Calculated properties

compound & case & functional & remark & log₁₀(D / cm² s⁻¹) at 100 °C for E_F = E_CBM, including trapping at q = -1 & log₁₀(D / cm² s⁻¹) at 200 °C for E_F = E_CBM, including trapping at q = -1 & log₁₀(D / cm² s⁻¹) at 300 °C for E_F = E_CBM, including trapping at q = -1 & log₁₀(D / cm² s⁻¹) at 400 °C for E_F = E_CBM, including trapping at q = -1 \\
\hline
hydrogen interstitial (H_i) in a-In-Si-Zn-O with In:Si:Zn = 3:1:2 & mean over samples & HSE06 + transition-state theory with r²SCAN prefactors & a learned potential made the glass; the activation energy is too high, to judge by measurements on In-Ga-Zn oxides & -17.5 & -14.1 & -12.0 & -10.4 \\